Computed values

1. intermetallic YPdBi<sub>2</sub>(1 0 0) surface (P4/nmm), 9.2 Å film: BLYP work function 3.53 eV
2. ordered W<sub>0.5</sub>Mo<sub>0.5</sub>Se<sub>1.5</sub>Te<sub>0.5</sub> (P-3m1), Sb incorporated on the Se sublattice (site 1 of 3), 1 in 24: HSE06+D3(BJ) calculated widest gap near the Fermi level 0.285 eV, calculated gap between filled and empty levels 0.000 eV